Calculated properties

CCSD(T)//ωB97X-D3(BJ) run on the gas-phase dissociative ionization e⁻ + CoBr(CO)3 → Co(CO)3⁺ + Br + 2 e⁻ (remark: not checked against measurements; some of this molecule's thresholds have a large triples correction; a ground state's spin is unsure) finished: thermodynamic threshold energy at 0 K = 10.27 eV
rev-vdW-DF2//r2SCAN+rVV10 run on (001) CuCl2, reaction Cu(acnac)2* → Cu vacancy + Cu(acnac)2(g) (acnac = 4-iminopent-2-en-2-olate) at a top Cu atom (originally bonded to 4 Cl), 1.67 nm² cell (remark: not checked against measurements; a lower magnetic state may exist; a state is an ion pair, not a neutral adsorbed molecule; a state may be metastable; an electron also moves, which the equation doesn't show; its electronic state is in doubt) finished: energy change on desorption of the etch product = 2.23 eV
LAK on r2SCAN geometries run on amorphous InGaZnO4 (a-InGaZnO4), O atom (bonded to 2 In and 2 Zn; 3.68 Å from the defect) at an O vacancy with one H 3.5 Å away (charge -1; as H on metal; the missing O was bonded to 3 In and 1 Zn; the metals nearest to the vacant site are Zn at 1.5 Å, Zn at 1.7 Å, Zn at 1.8 Å, Zn at 2.4 Å and Zn at 3.2 Å) (remark: such values missed their lab check; a learned potential made the glass; metals trap two of the electrons, and in HSE06 such forms are almost never as stable as charge +1; includes a lasting rearrangement of the glass) finished: ¹⁷O quadrupolar coupling constant C_Q = 2.58 MHz
r2SCAN ΔSCF run on a-InGaZnO (In:Ga:Zn = 1:4:1), Ga atom (with a share of the trapped electrons; neighbours O at 1.86, 1.93 and 2.08 Å; nearest metal Ga at 2.42 Å; 3.12 Å from the defect) at an O vacancy holding one H (charge -1; as H on metal; the missing O was bonded to 2 Ga; nearest metals Ga at 1.9 Å, Ga at 2.3 Å, Zn at 2.6 Å, Ga at 2.9 Å and Zn at 3.0 Å) (remark: not checked against measurements; a learned potential made the glass; metals trap two of the electrons, and in HSE06 such forms are almost never as stable as charge +1; without the cell's charged background, about 0.2 eV higher per unit of positive charge) finished: Ga 2p BE shift vs. mean Ga BE of the defect-free film = -0.16 eV